BaZnO2 [Cmcm], -1% biaxial strain in the (010) plane by PBEsol+D3(BJ) → energy relative to the unstrained cell 1.976 meV/atom, mean in-plane stress, positive in tension -1.955 GPa
GeTe2 [Fdd2], +3% (001) biaxial strain, out-of-plane dimension fixed by DFT (PBEsol) → energy relative to the unstrained cell 7.617 meV/atom, mean in-plane stress, positive in tension 1.067 GPa
CaO3 [Aea2], +1% biaxial strain in the (001) plane by DFT-LDA → energy relative to the unstrained cell 1.104 meV/atom, mean in-plane stress, positive in tension 1.556 GPa
zinc-blende GaAs [F-43m], +3% uniaxial strain along [001] by GFN1-xTB (tight binding) → energy relative to the unstrained cell 3.841 meV/atom, uniaxial stress, positive in tension 1.760 GPa
rocksalt CaO [Fm-3m], strained +1.8% in shear between [110] and [001] by rigid-ion Morse (force field) → energy relative to the unstrained cell 0.627 meV/atom, shear stress 0.821 GPa
PtRuZrSc [F-43m], (001) biaxial strain, ε = +2% by DFT-LDA (remark: doubtful) → energy relative to the unstrained cell 1.253 meV/atom
SnB2TiS6 [R-3], +0.5% biaxial strain in the (0001) plane by r2SCAN meta-GGA → energy relative to the unstrained cell 0.369 meV/atom, mean in-plane stress, positive in tension 0.590 GPa
NbAlO4 [P2/c], +2% (100) biaxial strain, out-of-plane dimension fixed by r2SCAN meta-GGA → energy relative to the unstrained cell 12.04 meV/atom, mean in-plane stress, positive in tension 9.257 GPa
Cd2Mg2SeTe3 [P3m1], +3% shear strain between [1-100] and [11-20] by r2SCAN meta-GGA → energy relative to the unstrained cell 1.264 meV/atom, shear stress 0.414 GPa
CaCuF6 [R-3], +1.6% biaxial strain in the (0001) plane by SevenNet-l3i5 (machine-learned potential) → energy relative to the unstrained cell 0.400 meV/atom, mean in-plane stress, positive in tension 0.287 GPa
ZnSr2Te2F2 [P-4m2], +3.6% (100) biaxial strain, out-of-plane dimension fixed by r2SCAN meta-GGA → energy relative to the unstrained cell 21.20 meV/atom, mean in-plane stress, positive in tension 3.625 GPa
ordered ZnS0.4Se0.4Te0.2 [R3m], (10-10) biaxial strain, ε = +1.5% by Stillinger-Weber (force field) → energy relative to the unstrained cell 4.545 meV/atom, mean in-plane stress, positive in tension 2.074 GPa
RhAsSe [P213], +1.5% biaxial strain in the (111) plane, other dimensions held by DFT (PBEsol) → energy relative to the unstrained cell 8.192 meV/atom, mean in-plane stress, positive in tension 4.874 GPa
Al2InN3 [P3m1], -1.5% uniaxial strain parallel to [0001] by MACE-MPA-0 (machine-learned potential) → energy relative to the unstrained cell 2.885 meV/atom, uniaxial stress, positive in tension -4.999 GPa
YBaSe2F [P4/mmm], (001) biaxial strain, ε = -2% by PET-MAD-S 1.6 (machine-learned potential) → energy relative to the unstrained cell 10.68 meV/atom, mean in-plane stress, positive in tension -3.240 GPa
tetragonal MoBaO4, [100] axis strained by +2.4%, remaining dimensions unchanged by DFT (PBEsol) → energy relative to the unstrained cell 2.745 meV/atom, uniaxial stress, positive in tension 2.197 GPa
ordered PtI0.5Br1.5 [P1], -3% (001) biaxial strain, out-of-plane dimension fixed by PET-MAD-S 1.6 (machine-learned potential) → energy relative to the unstrained cell 4.751 meV/atom, mean in-plane stress, positive in tension -0.923 GPa
RuLaNaH6 [F-43m], strained +4.5% in shear between [001] and [110] by DFT (PBEsol) → energy relative to the unstrained cell 2.254 meV/atom, shear stress 1.531 GPa
CuPt-ordered InAlP2 [R3m], +2% uniaxial strain along [0001], other dimensions held by r2SCAN meta-GGA → energy relative to the unstrained cell 4.308 meV/atom, uniaxial stress, positive in tension 3.005 GPa
AgYCaSrSe4 [P2/m], (001) biaxial strain, ε = -0.8% by r2SCAN meta-GGA → energy relative to the unstrained cell 1.005 meV/atom, mean in-plane stress, positive in tension -0.771 GPa
Li2RbSbBr6 [R-3], (0001) biaxial strain, ε = +0.8% by DFT-LDA → energy relative to the unstrained cell 0.446 meV/atom, mean in-plane stress, positive in tension 0.296 GPa
ZnO [F-43m], -0.8% biaxial strain in the (110) plane by Tersoff (force field) → energy relative to the unstrained cell 0.717 meV/atom, mean in-plane stress, positive in tension -0.972 GPa
Ni2PtCoFe2 [P4mm], (110) biaxial strain, ε = -2.4% by PET-OMat-S (machine-learned potential) → energy relative to the unstrained cell 9.101 meV/atom, mean in-plane stress, positive in tension -5.571 GPa
Ga2BP3 [P3m1], (0001) biaxial strain, ε = -0.75% by r2SCAN meta-GGA → energy relative to the unstrained cell 1.442 meV/atom, mean in-plane stress, positive in tension -1.752 GPa
ordered Cd0.5Hg0.25Zn0.25Se0.75S0.25 [Pmm2], +2.4% (001) biaxial strain, out-of-plane dimension fixed by PET-MAD-S 1.6 (machine-learned potential) → energy relative to the unstrained cell 9.936 meV/atom, mean in-plane stress, positive in tension 2.380 GPa
ordered InAs0.75Sb0.25 [R3m], -1.5% (0001) biaxial strain, out-of-plane dimension fixed by r²SCAN+SOC → energy relative to the unstrained cell 5.637 meV/atom, mean in-plane stress, positive in tension -2.067 GPa
PuCs2Cl6 [P-3m1], +2.4% (11-20) biaxial strain, out-of-plane dimension fixed by PET-OMat-S (machine-learned potential) → energy relative to the unstrained cell 2.285 meV/atom, mean in-plane stress, positive in tension 0.397 GPa
ZnV2O6 [C2], +1.8% shear strain between [010] and [001] by PET-MAD-S 1.6 (machine-learned potential) (remark: doubtful) → energy relative to the unstrained cell 0.532 meV/atom, shear stress 0.711 GPa
AlNaAsH [P63mc], -1% uniaxial strain parallel to [11-20] by DFT (PBEsol) → energy relative to the unstrained cell 0.499 meV/atom, uniaxial stress, positive in tension -0.870 GPa
Zn2Rb2OSe2 [C2/m], [100] axis strained by +2%, remaining dimensions unchanged by r2SCAN meta-GGA → energy relative to the unstrained cell 2.811 meV/atom, uniaxial stress, positive in tension 1.840 GPa
Sr3Ti2ZrO9 [P-3m1], -1.2% biaxial strain in the (0001) plane by rigid-ion Morse (force field) → energy relative to the unstrained cell 4.004 meV/atom, mean in-plane stress, positive in tension -4.250 GPa
InCu2Mg3 [P4/mmm], (001) biaxial strain, ε = +0.75% by HSE06 hybrid DFT (remark: doubtful: this method may have relaxed the cell to another structure than the given one) → energy relative to the unstrained cell 0.798 meV/atom, mean in-plane stress, positive in tension 0.858 GPa